{"compound": "monocation [Mn(C3H2O4)(H2O)4]⁺ in water solution", "system": "octahedral, quintet, ligand bound by 2 carboxyl O; ligand, in any protonation state: malonate", "method": "B3LYP-D4/C-PCM with 12 explicit outer waters", "remark": "a structure keeps a stray imaginary mode", "dav(Mn–O_carboxyl) [Å]": 1.905, "mean bond length ⟨Mn–Ow⟩ [Å]": 2.108, "number of H-bonds donated to outer-shell waters": 8, "number of hydrogen bonds accepted from outer-sphere water molecules": 4}